First-principles data

[r2SCAN + Landauer transport] substitutional Ag on Al sites at the θ-CuAl2 (112)[1-10] symmetric tilt boundary, 1.21 solute atoms per nm² (remark: this method missed its lab check on pure metals' clean boundaries; may include another fault beside the boundary; a lower structure may exist; may not be converged): specific resistance added to the clean boundary's = 0.022 fΩ m², specific resistance = 0.610 fΩ m², mean electron reflection probability = 37.7 %, Landauer conductance per area = 0.6188 ×10¹⁵ S/m²
[r2SCAN + Landauer transport] silicon at a Σ5 (001) twist grain boundary in face-centered cubic iridium, substituting for Ir, 2.71 solute atoms per nm² (remark: this method missed its lab check on pure metals' clean boundaries; may not be converged): specific resistance added to the clean boundary's = 0.073 fΩ m², specific resistance = 0.677 fΩ m², mean electron reflection probability = 57.8 %, Landauer conductance per area = 0.8544 ×10¹⁵ S/m²
[r2SCAN + Landauer transport] Cl substituting for Al at the Σ5 (210)[001] symmetric tilt grain boundary in CsCl-type RuAl, 2.51 solute atoms per nm² (remark: this method missed its lab check on pure metals' clean boundaries; may not be converged): specific resistance added to the clean boundary's = 0.070 fΩ m², specific resistance = 1.88 fΩ m², mean electron reflection probability = 71.5 %, Landauer conductance per area = 0.3806 ×10¹⁵ S/m²
[LDA + Landauer transport] Mn substituting for Ni at the Σ9 (221)[1-10] symmetric tilt grain boundary in CsCl-type NiAl, 4.06 solute atoms per nm² (remark: the same calculation in r2SCAN missed its lab check on pure metals' clean boundaries; a lower structure may exist; the functionals differ widely on the added resistance; what a magnetic solute adds depends strongly on the functional; may not be converged): specific resistance added to the clean boundary's = 0.050 fΩ m², specific resistance = 1.09 fΩ m², mean electron reflection probability = 53.8 %, Landauer conductance per area = 0.4926 ×10¹⁵ S/m²
[LAK + Landauer transport] Ru at the symmetric Σ9 (221)[1-10] tilt GB in Rh (fcc), substituting for Rh, 1.15 solute atoms per nm² (remark: the same calculation in r2SCAN missed its lab check on pure metals' clean boundaries; may not be converged): specific resistance added to the clean boundary's = 0.018 fΩ m², specific resistance = 0.415 fΩ m², mean electron reflection probability = 48.5 %, Landauer conductance per area = 1.170 ×10¹⁵ S/m²
[PBEsol + SOC + Landauer transport] Al at the coherent Σ3 (112)[1-10] twin STGB of W (bcc), substituting for W, 2.71 solute atoms per nm² (remark: the same calculation in r2SCAN missed its lab check on pure metals' clean boundaries; may not be converged): specific resistance added to the clean boundary's = 0.4 fΩ m², specific resistance = 1.59 fΩ m², mean electron reflection probability = 55.4 %, Landauer conductance per area = 0.3484 ×10¹⁵ S/m²
[PBEsol + Landauer transport] Mg at the Σ11 (113)[1-10] symmetric tilt grain boundary in fcc Al, substituting for Al, 2.52 solute atoms per nm² (remark: the same calculation in r2SCAN missed its lab check on pure metals' clean boundaries; may not be converged): specific resistance added to the clean boundary's = 0.046 fΩ m², specific resistance = 0.336 fΩ m², mean electron reflection probability = 33.8 %, Landauer conductance per area = 1.004 ×10¹⁵ S/m²
[PBEsol + Landauer transport] titanium at a Σ5 (001) twist grain boundary in face-centered cubic copper, substituting for Cu, 3.13 solute atoms per nm² (remark: the same calculation in r2SCAN missed its lab check on pure metals' clean boundaries; what a magnetic solute adds depends strongly on the functional; the functionals differ on the solute's moment; may not be converged; its magnetic state is unsure): specific resistance added to the clean boundary's = 0.552 fΩ m², specific resistance = 0.712 fΩ m², mean electron reflection probability = 44.1 %, Landauer conductance per area = 0.6198 ×10¹⁵ S/m²
[PBEsol + Landauer transport] (101) twin boundary containing interstitial C atoms in TiSi2 (Strukturbericht C54), 2.49 solute atoms per nm², with a the shortest axis and c the longest (remark: the same calculation in r2SCAN missed its lab check on pure metals' clean boundaries; may not be converged): specific resistance added to the clean boundary's = 0.468 fΩ m², specific resistance = 1.44 fΩ m², mean electron reflection probability = 48.0 %, Landauer conductance per area = 0.3342 ×10¹⁵ S/m²
[LAK + Landauer transport] Ni at a (11-21)[1-100] STGB in hcp Ru, substituting for Ru, 1.19 solute atoms per nm² (remark: the same calculation in r2SCAN missed its lab check on pure metals' clean boundaries; may not be converged): specific resistance added to the clean boundary's = 0.040 fΩ m², specific resistance = 0.437 fΩ m², mean electron reflection probability = 40.7 %, Landauer conductance per area = 0.9304 ×10¹⁵ S/m²